DFT results

We ran PBEsol on InGaAlN3 (Cm, #8) (remark: doubtful) and found that its harmonic mean of the directional hole effective masses is 0.421 m_e. We ran PBE on Lu2ScInN4 (I-4m2, #119) and found that its harmonic mean of the directional hole effective masses is 0.341 m_e. We ran LDA on SrCaZr2O6 (P4/mmm, #123) (remark: doubtful) and found that its harmonic mean of the directional hole effective masses is 1.255 m_e. When Cd4Zn4STe7 (Cm, #8) is calculated with PBE, the harmonic mean of the directional hole effective masses is 0.156 m_e. When Ga4Al4P7As (P3m1, #156) (+0.5% uniaxial deformation along [0001]) is calculated with PBEsol, the harmonic mean of the directional hole effective masses is 0.273 m_e, the ΔE vs. the undeformed cell is 0.233 meV per atom and the σ (uniaxial, tension positive) is 0.803 GPa. We ran GLLB-SC on AlB3N4 (Pmm2, #25) (at 1.5 GPa) (remark: doubtful) and found that its harmonic mean of the directional hole effective masses is 1.179 m_e. When MgZn4SeTe4 (Imm2) (+1.2% uniaxial strain along [001]) is calculated with PBE, the harmonic mean of the directional hole effective masses is 0.227 m_e, the ΔE vs. the undeformed cell is 0.476 meV per atom and the σ (uniaxial, tension positive) is 0.450 GPa. When cubic BaTiO3 (Pm-3m) (+0.5% uniaxial strain along [110]) is calculated with vdW-DF-cx (remark: doubtful), the harmonic mean of the directional hole effective masses is 1.113 m_e. We ran LDA on a two-dimensional structure of Ga4SeS3 (uniaxially strained in-plane by +1.6%, normal to a shortest lattice vector) (remark: doubtful) and found that its harmonic mean of the directional hole effective masses is 3.211 m_e. When orthorhombic zinc germanium dinitride (Pna21, #33) (+1.5% (001) biaxial strain) is calculated with revPBE, the harmonic mean of the directional hole effective masses is 0.443 m_e. When Cs4MnNi3F12 (R-3m, #166) is calculated with PBE (remark: doubtful), the harmonic mean of the directional hole effective masses is 4.042 m_e. We ran PBE on a sheet of HfZrP2I2 and found that its harmonic mean of the directional hole effective masses is 0.343 m_e.